[PW91] Mo2Fe (space group P-3m1), (11-20) facet, 8.7 Å thick film: workfunction = 4.31 eV